Task: estimate the r2SCAN+rVV10 result for ordered Ba0.25Sr0.75Te [No. 221].
Answer: B/G 1.63, longitudinal sound velocity vL 3.63 km/s, S-wave velocity VS 2.11 km/s, mean sound speed 2.34 km/s, Debye temperature (ΘD) 206 K and minimum lattice contribution to the thermal conductivity 0.38 W/m-K

Task: estimate the DFT-r2SCAN result for EuCr2B6 [No. 71].
Answer: magnitude of e²qQ/h at the Cr site 17.6 MHz and frequency of the uppermost Cr NQR line 9.36 MHz

Task: estimate the DFT-r2SCAN result for Sc6PdIn2 [No. 189].
Answer: Re(ε) at 633 nm -0.48 and imaginary part of the dielectric function at 633 nm 14

Task: estimate the r2SCAN+rVV10 result for Ag3Sb2F18 [No. 14].
Answer: Bader partial charge averaged over Ag sites 1.51 e, Bader partial charge averaged over Sb sites 3.40 e and Bader partial charge averaged over F sites -0.63 e

Q: What does r2SCAN+U give for LaCuTa2O7Br [No. 123]?
A: The magnetic moment per atom is 0.00 Bohr magnetons per atom.

Task: estimate the r2SCAN+U result for MgFeF6 [No. 2].
Answer: energy separation to the next valence band of the same spin 0.57 eV

Task: estimate the DFT-HSE06 result for RbPrHgTe3 [Cmcm] (remark: 4f levels left out).
Answer: calculated lowest direct bandgap 1.62 eV, bandgap calculated with spin–orbit coupling (SOC) 1.40 eV and calculated direct band gap with SOC 1.40 eV

Task: estimate the DFT-r2SCAN result for MgRh6Zn [C2/m].
Answer: partial DOS of Rh 4d states at EF per eV and Rh atom 0.76 and partial DOS of Zn 3d states at EF per eV and Zn atom 0.022

Q: What does r2SCAN+U give for Cu3ZnFe4O12 [No. 204]?
A: The d ln μ/d ln V of the magnetic moment μ is 0.20 and the modulus of hydrostatic compression is 204 GPa.

Task: estimate the r2SCAN+rVV10 result for Rb4Ac3PuTe8 [No. 166].
Answer: n(Pu 5f) per atom summed over filled states 5.3, occupied Pu 5f band centre relative to the VBM -0.62 eV, n(Te 5s) per atom summed over filled states 1.7, occupied Te 5s band centre relative to the VBM -9.81 eV, n(Te 5p) per atom summed over filled states 4.7 and occupied Te 5p band centre relative to the VBM -1.46 eV

Q: What does DFT-r2SCAN give for ScPd9Ag2 [No. 123]?
A: The interband ε2 at 0.5 eV is 112, the interband ε2 at 0.75 eV is 63, the interband ε2 at 1 eV is 35, the interband ε2 at 1.25 eV is 30, the interband ε2 at 1.5 eV is 27 and the interband ε2 at 2 eV is 17.

Task: estimate the DFT-r2SCAN result for Ba2AcRhO6 [No. 12].
Answer: TC 149 K, mean-field ordering temperature 186 K, Curie–Weiss temperature 186 K and spin wave (SW) bandwidth WSW 66 meV

Task: estimate the r2SCAN+U result for KTlUI6 [P-31c].
Answer: volume 49.8 Å³/atom

Q: What does DFT-r2SCAN give for ScMgB [No. 166]?
A: The magnitude of e²qQ/h at the Mg site is 3.44 MHz, the frequency of the uppermost Mg NQR line is 1.03 MHz, the B-site Vzz is 0.19 ×10²¹ V/m², the quadrupole asymmetry parameter for boron is 0.00, the magnitude of e²qQ/h at the B site is 0.188 MHz and the frequency of the uppermost B NQR line is 0.094 MHz.

Task: estimate the DFT-HSE06 result for TiTe4 [No. 124].
Answer: calculated band-gap energy 0.00 eV

Task: estimate the DFT-r2SCAN result for potassium gallium hydride [No. 62].
Answer: splitting of the top two valence bands 0.00 eV